First-principles data

[DFT-HSE06] Pd6Au5Al (Immm), (001) surface, 12.4 Å film (remark: doubtful: it includes the strain energy of another functional's geometry): E_surf = 1.09 J m-2
[DFT-PBEsol] wurtzite MgS (11-20) (No. 186), d_slab = 14.1 Å: E_surf = 0.61 J m-2
[DFT-r2SCAN] Ru4Pt (P63/mmc), (10-10) surface, 4.7 Å film: E_surf = 2.62 J m-2
[DFT-r2SCAN] Ag3Zn3Al2 (010) (No. 12), d_slab = 9.1 Å: E_surf = 0.79 J m-2
[BEEF-vdW] Ir2In5 (C2/c), (001) surface, 3.8 Å film (remark: doubtful: it includes the strain energy of another functional's geometry): E_surf = 0.75 J m-2
[DFT-r2SCAN] PtNi3 (100) (No. 139), d_slab = 3.6 Å: E_surf = 2.36 J m-2
[r2SCAN+rVV10] Y2SSeH2 (11-20) (No. 164), d_slab = 9.4 Å: E_surf = 1.30 J m-2
[DFT-r2SCAN] Hf3ZrC2Sn2 (11-20) (No. 156), d_slab = 8.3 Å: E_surf = 2.08 J m-2
[MACE-MPA-0 (machine-learned potential)] RuRh2Co (110) (No. 123), d_slab = 5.6 Å: E_surf = 2.42 J m-2
[r2SCAN+SOC] Ru2CuAl3 (100) (No. 51), d_slab = 10.4 Å: E_surf = 2.13 J m-2
[SevenNet-l3i5 (machine-learned potential)] In2TeMoO8 (010) (No. 65), d_slab = 10.4 Å: E_surf = 0.54 J m-2
[r2SCAN+SOC] BaAgAsTe3 (110) (No. 11), d_slab = 11.6 Å (remark: doubtful: it includes the strain energy of another functional's geometry): E_surf = 0.29 J m-2